1. AlCuZr in P6_3/mmc: LDA energy of formation -0.38 eV/atom
2. In2AgLiSe3S in P1: PBEsol energy of formation -0.63 eV/atom
3. Ga3InS4Te2 in Cm: LDA (remark: doubtful: it includes the strain energy of another functional's geometry) energy of formation -0.57 eV/atom
4. KClF2 in R-3m: RPA@r²SCAN energy of formation -1.74 eV/atom
5. PdNi5V2 in I4/mmm: HSE06 energy of formation -0.12 eV/atom
6. AlIn2Hf in I-4m2: r²SCAN+SOC energy of formation -0.20 eV/atom
7. InAl3Te4 in I-42m: MS0 energy of formation -0.08 eV/atom
8. Ga4AlN3As2 in Imm2: r2SCAN energy of formation -0.49 eV/atom